Simulation summary

[DD-RSH-CAM] ZnBeTe2 [Pmn21], Al on Be's site: transition level above valence band (+1/-1) = 2.00 eV, transition level below conduction band (+1/-1) = 0.87 eV
[r2SCAN+rVV10] tetragonal Bi1 O1 P1 Sr4 [No. 107], (100) facet, top layer Bi1 O1 P1 Sr4, then Bi1 O1 P1 Sr4: outer atoms move out from slab middle (P) = -0.47 Å, outer atoms move out from slab middle (O) = -0.02 Å, outer atoms move out from slab middle (Bi) = 0.06 Å